{"formula": "surface-hydroxylated (0001) α-Al2O3 (areal density of bridging OH = 15.3 nm⁻²)", "case": "adsorbed product of the step O-AlMeCl* + O3 → O-AlCl(OOOMe)* (earlier: AlMe2Cl monomer binds at O-H and loses Me as CH4), surface coverage 0.73 nm⁻²", "xc": "r2SCAN on r2SCAN+rVV10 geometries", "remark": "the product may have lower forms", "shift of the vacuum level by the adsorbate (relative to the adsorbate-free surface) [eV]": 0.86}